DFT results

| Crystal | Symmetry | Case | Theory | Result |
|---|---|---|---|---|
| Ta2W2Cu | I4/mmm | - | MACE-MPA-0 (machine-learned potential) | lowest optical-branch frequency at the BZ center (negative for an imaginary mode) 75.47 cm-1 |
| Cu<sub>2</sub>MgGeS<sub>2</sub>Te<sub>2</sub> | #42 | on the lattice of Cu2CdGeS2Te2 | GW (G0W0 from HSE06) | calculated E<sub>g</sub>^dir 1.119 eV |